Simulation summary

## amorphous InGaZnO4, reaction In-O + H2 → In-H + H-O of one molecule with one In-O bond, at one 2.09 Å bond picked for a low transition state, with the attacked In bonded to 5 O, and the leaving O to 1 Zn and 2 In at angles of 93° and 132° to the bond, with the molecule beside it, before it reacts
r2SCAN+rVV10 results
remark: a learned potential made the glass; other bonds change too
leaving-group distance d(In–O_lg) at the attacked In: 3.64 Å
interatomic distance from the attacked In center to the attacking H of the reacting molecule: 2.49 Å
distance of the transferred hydrogen from the incoming molecule's attacking hydrogen: 0.76 Å
distance of the transferred hydrogen atom from the leaving oxygen atom: 2.29 Å